the aqueous cleavage of the Si-N bond of Si(NH2)2F-NHSiH3 (a cluster model of silicon nitride) by acid hydrolysis with H3O⁺, 4 further explicit waters, etchant at 1 mol/L, associative path; r2SCAN-D4/SMD//B3LYP-D4 (remark: this method missed its lab check); relative Gibbs energy of the pre-reactive complex (25 °C, separated reactants as zero): -3.8 kJ/mol; free energy of the Si–O bond-forming transition state TS1 relative to the isolated reactants at 25 °C: 13.5 kJ/mol; free energy of intermediate 1 (adduct) at 25 °C with respect to the separated reactants: -25.7 kJ/mol; TS3 free energy referenced to the free reactants (H transfer, 25 °C): -29.7 kJ/mol; relative free energy ΔG of the adduct INT3 at 25 °C with the separated reactants as reference: -53.5 kJ/mol; ΔG_TS4 relative to the sum of the isolated reactants (Si-N scission, T = 25 °C): -21.9 kJ/mol